[r²SCAN ΔSCF on r²SCAN+rVV10 geometries] bare Ru(0001), surface Ru atom (bonded to 9 Ru, and to Al and C of the adsorbate; 0.1 Å above the adsorbate-free surface's top heavy atom; one of 2 alike) beside intact adsorbed AlMe2Cl, coverage 0.99 per nm² (remark: its lab check passed, but had no case like this; at best metastable, as a reacted form is lower): binding energy of the Ru 3d5/2 photoemission line (zero at the Fermi level, calibrated using one measured line) = 279.70 eV, EB(Ru 3d5/2) − EB(substrate Ru 3d5/2) = -0.30 eV, initial-state contribution to the Ru 3d5/2 core-level shift relative to the substrate peak = -0.28 eV, final-state (screening) contribution to the Ru 3d5/2 binding energy shift from the substrate line = -0.02 eV
[r²SCAN ΔSCF on r²SCAN+rVV10 geometries] clean (110)-oriented RuAl surface, surface Ru atom (bonded to 6 Al and 4 Ru, and to 2 C of the adsorbate; 0.2 Å above the adsorbate-free surface's top heavy atom) beside reacted MgCp2 (split into C5H5Mg (on Al and Ru) and C5H5 (on Ru)), coverage 1.00 per nm² (remark: its lab check passed, but had no case like this; its calibration, in a metal, may not carry over; other products may be lower): binding energy of the Ru 3d5/2 photoemission line (zero at the Fermi level, calibrated using one measured line) = 278.98 eV